1. double perovskite NbYbSr2O6: HSE06 calculated minimum direct energy gap 4.87 eV
2. HgBa2O2Br2 (C2/m): HSE06 calculated minimum direct energy gap 5.21 eV, calculated energy gap including spin-orbit interaction 4.88 eV, calculated smallest same-k valence-to-conduction gap with SOC 5.14 eV
3. Nb2NaPS10 (C2/c): HSE06 calculated minimum direct energy gap 2.54 eV, calculated energy gap including spin-orbit interaction 2.53 eV
4. GeTeCl (P-1): r2SCAN+rVV10 calculated minimum direct energy gap 0.71 eV, calculated energy gap including spin-orbit interaction 0.21 eV
5. AgAlCl4 (I-4): r2SCAN+rVV10 calculated minimum direct energy gap 4.25 eV
6. Cs2Ge4O9 (P63/m): HSE06 calculated minimum direct energy gap 4.82 eV, calculated energy gap including spin-orbit interaction 4.67 eV
7. VLa2CaO6 (R-3): r2SCAN+U calculated minimum direct energy gap 1.34 eV
8. NaBr11 (P-1): HSE06 calculated minimum direct energy gap 2.76 eV, calculated energy gap including spin-orbit interaction 2.59 eV
9. TiCu3NaSe4 (P-43m): HSE06 calculated minimum direct energy gap 2.78 eV, calculated energy gap including spin-orbit interaction 2.37 eV
10. Na2NpSnS4 (P2/m): HSE06 calculated minimum direct energy gap 1.28 eV
11. La2SrSe4 (Pnma): r2SCAN+rVV10 calculated minimum direct energy gap 1.85 eV
12. C10H10Cl4MnN2 (C2/c): HSE06 calculated minimum direct energy gap 1.96 eV